First-principles data

Compound, System, Method, Remark, Nearest-neighbor distance from the molecule's Cu to surface Ru [Å], Nearest-neighbor distance from the molecule's O to surface Ru [Å], Nearest-neighbor distance from the molecule's N to surface Ru [Å], Relative lengthening of the molecule's most elongated Cu-N bond upon adsorption [%], net charge of the adsorbed molecule by Bader charge analysis [e]
bare Ru(0001), "bis(1-dimethylamino-2-propoxo)copper adsorbed, 1.57 nm² cell", r²SCAN+rVV10, the adsorbed molecule has a nearly broken bond, 2.44, 2.07, 2.33, 158, -0.64